Simulation summary

According to DFT (PBEsol), V_Ga⁰ in tetragonal MnCoGa2 in P4/mmm (32-atom supercell, referenced to the pure elements) has a defect formation enthalpy ΔHf of 2.25 eV. According to r2SCAN+SOC, Cu_Al⁰ in Heusler HfCu2Al (32-atom supercell, referenced to the pure elements) (remark: doubtful: it includes the strain energy of another functional's geometry) has a defect formation enthalpy ΔHf of 0.76 eV. According to hybrid DFT (HSE06), monoclinic UAg2Tl2Se4 in C2/m (remark: doubtful) has a computed electronic band gap of 1.69 eV. At the DFT (PBEsol) level, Mo_Cu⁰ in tetragonal MoCuAl2 in P4/mmm (32-atom supercell, referenced to the pure elements) shows a defect formation enthalpy ΔHf of 1.37 eV.